Calculated properties

According to MACE-MPA-0 (machine-learned potential), Ni5Au2 [C2/m, #12] (-3% biaxial strain in the (001) plane) has a strain energy of 17.17 meV per atom and an average in-plane stress (tensile positive) of -7.241 GPa.

According to CHGNet 0.3.0 (machine-learned potential), Si2CGe [P3m1, #156] (+2.25% uniaxial strain along [1-100], other dimensions held) has a strain energy of 3.460 meV per atom and a uniaxial stress σ (positive in tension) of 3.210 GPa.